{"compound": "intermetallic CaMgCu", "space_group": "P31m", "system": "Fe at the Cu position (next to 3 Ca and 6 Mg), 1 in 18", "method": "DFT (r2SCAN)", "substitution energy [eV]": 1.32}
{"compound": "intermetallic InBi", "space_group": "P4/nmm", "system": "Al at the In position, 1 in 16", "method": "PET-OMat-S (machine-learned potential)", "substitution energy [eV]": 0.44}